{"compound": "palmierite-type Sr₃V₂O₈", "system": "uniaxial strain ∥ [0001]: +2.4%", "method": "r2SCAN meta-GGA", "remark": "doubtful", "orientationally averaged effective hole mass (harmonic average) [m₀]": 2.190}
{"compound": "In₂AlP₂As", "space_group": "P3m1, no. 156", "method": "DFT (PBEsol)", "orientationally averaged effective hole mass (harmonic average) [m₀]": 0.144, "shear modulus (VRH average) [GPa]": 33.79, "VRH Young's modulus [GPa]": 87.00, "elastic stiffness constant C11 [GPa]": 118.9, "elastic stiffness constant C12 [GPa]": 45.09}
{"compound": "Ga₂Al₂BP₅", "space_group": "R3m, no. 160", "system": "uniaxial strain ∥ [11-20]: -1.5%", "method": "DFT (PBE)", "orientationally averaged effective hole mass (harmonic average) [m₀]": 0.285, "E_strain [meV/atom]": 1.807, "applied uniaxial stress (σ > 0 for tension) [GPa]": -2.016}
{"compound": "AlB₃N₄", "space_group": "Imm2, no. 44", "system": "at 2 GPa", "method": "PBE+D3", "remark": "doubtful", "orientationally averaged effective hole mass (harmonic average) [m₀]": 1.131}